1. hydroxylated (101) surface of α-cristobalite SiO2, 4.9 OH nm⁻², all single silanols, reaction O-SiPh(OMe)2* + H2O + H2O → O-SiPh(OH)(OMe)* + MeOH + H2O (co-reactant's ligand exchange; following O-H* + SiPh(OMe)3 → O-SiPh(OMe)2* + MeOH; the grafted Si is bonded to one O of the surface), 1.63 nm² simulation cell: RPBE//r²SCAN+rVV10 (remark: r2SCAN+rVV10 missed its lab check on barriers; a higher saddle may lie on the way) Ea,fwd, largest local-minimum-to-saddle rise 1.48 eV, TS energy vs. separated reactants 0.87 eV, reverse activation barrier, largest minimum-to-saddle rise 1.02 eV